With PBE, we obtain for ordered Sr0.25Ca0.75O (Pm-3m) (remark: doubtful: it includes the strain energy of another functional's geometry) an energy of mixing from SrO and CaO in the Fm-3m structure of 39.65 meV/atom.